{"formula": "Lu2O2Te", "sg": "P-3m1", "case": "on the lattice of Lu2O2Se", "xc": "r2SCAN", "remark": "doubtful", "εs": 12.3}
{"formula": "Fr2CuF5", "sg": "P4/mmm", "xc": "optB86b-vdW", "calculated bandgap energy [eV]": 0.00}
{"formula": "tetragonal Ba2IrAuN", "sg": "No. 123", "xc": "SevenNet-0 (machine-learned potential)", "Hill shear modulus [GPa]": 17.95, "VRH Young's modulus [GPa]": 47.61, "C11 [GPa]": 55.01, "C12 [GPa]": 20.33, "C13 [GPa]": 25.14, "C33 [GPa]": 236.6}
{"formula": "trigonal ordered VS0.5Se0.5Te", "sg": "No. 156", "xc": "rVV10", "remark": "without LO-TO splitting", "highest optical phonon frequency at Γ [cm^-1]": 301}
{"formula": "monoclinic NiWS4", "sg": "No. 13", "xc": "PBEsol", "softest optical mode frequency at q = 0 (negative if unstable) [cm^-1]": 27.88}
{"formula": "monoclinic CaAl2O4 (calcium monoaluminate)", "sg": "No. 11", "case": "+1.2% uniaxial strain along [100]", "xc": "PBEsol", "strain-induced change in total energy [meV atom⁻¹]": 1.749, "uniaxial stress (tension positive) [GPa]": 4.492}
{"formula": "tetragonal ordered Sn0.375Si0.625", "sg": "No. 121", "xc": "LDA", "electron band mass [mₑ]": 0.26}
{"formula": "hexagonal ZrPd2Zn", "sg": "No. 194", "xc": "HSE06", "mean atomic volume [Å^3/atom]": 17.0}
{"formula": "cubic Sr2AgAl", "sg": "No. 225", "case": "on the lattice of Sr2AgZn", "xc": "HSEsol", "electronic density of states near the Fermi level (within about 0.2 eV) [states/eV per atom]": 0.654, "Fermi velocity averaged over the Fermi surface [10⁵ m/s]": 5.364}
{"formula": "tetragonal Re2CoZn", "sg": "No. 99", "case": "on the lattice of Mn2CoZn", "xc": "PBEsol", "remark": "without LO-TO splitting", "highest optical phonon frequency at Γ [cm^-1]": 330}
{"formula": "Mn2NiPt9", "sg": "P-3m1", "case": "+2.4% biaxial strain in the (0001) plane", "xc": "WC", "total magnetic moment per atom [Bohr magnetons per atom]": 0.78}
{"formula": "BeMn4Se2Te3", "sg": "Cm", "xc": "r2SCAN", "remark": "not the ground state; without LO-TO splitting", "highest optical phonon frequency at Γ [cm^-1]": 452}